* TaRh2 [Pnma], spin-paired calculation: r2SCAN meta-GGA volume 15.1 Å³ per atom
* Sc3AsTe3 [P21/m]: r2SCAN meta-GGA free path beyond which half of the heat is carried at 300 K by the Boltzmann equation in r2SCAN 41.1 nm, share of the heat-carrying phonons' scattering that is by four-phonon collisions at 300 K by the Boltzmann equation in r2SCAN 4.9 %
* Ca3IrSi3(021) surface [Cmcm]: r2SCAN meta-GGA surface energy 0.98 J/m²
* SrV2O5 [Pmmn], temperature: 300, grain: 50, mass of: O, mass: 160.0: Boltzmann equation in r2SCAN+U, with O's mass set to 160 (remark: without scattering by spins) lattice thermal conductivity along b at 300 K by the Boltzmann equation in r2SCAN+U, with one element's mass changed 3.45 W/(m K), lattice thermal conductivity along c at 300 K by the Boltzmann equation in r2SCAN+U, with one element's mass changed 2.19 W/(m K), mean lattice thermal conductivity in grains of 50 nm at 300 K by the Boltzmann equation in r2SCAN+U, with one element's mass changed 2.33 W/(m K)
* ordered Mn2Ga0.5Al2.5 [C2/m]: r2SCAN meta-GGA width of the hyperbolic range of photon energy 0.00 eV, chroma C* 4, lightness L* 76.2, redness a* 2, yellowness b* 4, least plasma energy over polarisations 2.87 eV
* MgSb4Te7 [P-3m1]: HSE06+D3 volume 29.5 Å³ per atom
* natisite-type Na2TiGeO5: r2SCAN meta-GGA formation energy -2.44 eV per atom
* ordered Ba0.5Sr0.5MoO3 [Fm-3m]: r2SCAN meta-GGA volume 13.0 Å³ per atom
* pseudobrookite-type Sc2TiO5, temperature: 900, bands: hse06, carriers: holes, doping: 19: r2SCAN's bands fitted to HSE06's (with spin-orbit coupling) band gap of the bands used, in HSE06 with spin-orbit coupling 4.89 eV
* NaY2F7 [R-3m]: HSE06, on the structure from r2SCAN, of the electrons alone, at long wavelengths birefringence in HSE06 0.004, refractive index in HSE06 1.455
* YZr4O9 [P1]: r2SCAN with independent particles and HSE06's gap, where absorption reaches 1 per μm (remark: by direct transitions alone, 0.13 eV above the indirect gap) photon energy at which absorption reaches 1 per μm 1.09 eV
* wurtzite-derived Zn2PN3: HSEsol formation energy -0.58 eV per atom
* HfZnAl [Imma]: r2SCAN, with independent particles film's extinction coefficient k at 365 nm 2.75, film's refractive index n at 365 nm 2.77
* Heusler Ru2MnGa [Fm-3m]: r2SCAN meta-GGA density 10.26 g/cm³, energy above competing phases -73 meV/atom, cohesive energy 5.00 eV/atom, states at Fermi level 0.43 per eV per atom
* Hf2MoAl3(11-20) surface [R-3m]: r2SCAN meta-GGA surface energy 2.07 J/m²
* Ca4S3 [Pm-3m]: rev-vdW-DF2 formation energy -1.91 eV per atom